{"compound": "interstitial H in amorphous In2O3 (in cells of 150 atoms)", "system": "mean over sites", "method": "r2SCAN", "remark": "a learned potential made the glass; not checked against measurements", "lowest single-hop barrier, charge +1, proton hopping to another O [eV]": 0.76}